DFT results

With SOGGA, we obtain for the (010) surface plane of AgBa in No. 62 (7.3 Å thin film) (remark: doubtful: it includes the strain energy of another functional's geometry) a surface energy of 0.55 J/m².

Calculations on V_{Ga}^0 in GaCuLaMg in No. 216 (32-atom cell, chemical potentials of the pure elements) with DFT (LDA) (remark: doubtful: it includes the strain energy of another functional's geometry) yield a formation energy of 1.14 eV.

Calculations on SnIn3Au3 in No. 148 with DFT-PBEsol yield a volume of 23.5 Å³ per atom.

Calculations on a neutral Pd vacancy in RhPd2Cu5 in I4/mmm (32-atom cell) with vdW-DF3-opt1 yield a density of states within about 0.4 eV of the Fermi level of 0.930 states/eV per atom.

Calculations on the (100) surface plane of Zn4CdSSe4 in No. 119 (4.0 Å thin film) with r²SCAN+SOC (remark: doubtful: it includes the strain energy of another functional's geometry) yield a surface energy of 0.34 J/m².

Calculations on Ag_{Ir} (site 2 of 2) in Zn3Ir3Mg2 in No. 38 (site fraction 1/9) with DFT-r2SCAN yield a lattice constant a of 2.883 Å, a lattice constant b of 11.88 Å, a lattice constant c of 7.018 Å, a mean distance from the doped site to its 12 nearest neighbours of 2.811 Å and a change in volume per atom of 1.133 %.

With MS1, we obtain for the (101) surface plane of manganese aluminum in No. 141 (13.2 Å thin film) (remark: doubtful: it includes the strain energy of another functional's geometry) a surface energy of 2.17 J/m².

Calculations on the (10-10) surface of Ta2RuN3 in P-62m (8.9 Å film) with DFT-HSE06 yield a calculated band gap of 0.00 eV.

With DFT-r2SCAN, we obtain for N_{i}^0 in Ni6LaGe4 in No. 187 (periodic cell with 33 atoms) a density of states within about 0.4 eV of the Fermi level of 0.542 states/eV per atom.

Calculations on the (11-20) surface plane of Al2In3N2P3 in No. 160 (5.7 Å thin film) with DFT-HSE06 yield a calculated smallest direct gap of 1.710 eV.

Calculations on Zr_{Ni}^0 (site 4 of 4) in Ni9FeZr2 in No. 123 (periodic cell with 48 atoms) with DFT-r2SCAN yield a density of states within about 0.4 eV of the Fermi level of 0.420 states/eV per atom, a spin polarisation near the Fermi level of -33.75 %, a net spin moment of the cell of 18.62 μB and a largest spin moment on one atom of 3.320 μB.

Calculations on CrSb3Se8 in No. 166 with revTPSS (remark: doubtful: it includes the strain energy of another functional's geometry) yield a formation energy of -0.30 eV per atom.

Calculations on V_{Mo}^0 in AlMoTi2 in No. 123 (32-atom cell, chemical potentials of the pure elements) with MS-B86bl (remark: doubtful: it includes the strain energy of another functional's geometry) yield a formation energy of 2.48 eV.

Calculations on In substituting for Pt (next to 3 Se and 3 Te) in a sheet of Pt3Se4Te2 (1 in 9) with DFT-r2SCAN yield a lattice constant a of 3.749 Å, a lattice constant b of 19.89 Å, a height between the outermost atoms of 3.065 Å, a mean distance from the doped site to its 6 nearest neighbours of 2.854 Å and a change in area per atom of -0.585 %.

Calculations on a neutral Se-on-Mo antisite (site 1 of 3) in WMo3S4Se4 in Pmm2 (24-atom cell, from the pure elements) with DFT (LDA) (remark: doubtful: it includes the strain energy of another functional's geometry) yield a formation energy of 5.52 eV.

Calculations on the (001) surface plane of CuTeSe in No. 198 (9.4 Å thin film) with BLYP yield a density of states within about 0.2 eV of the Fermi level of 0.713 states/eV per atom.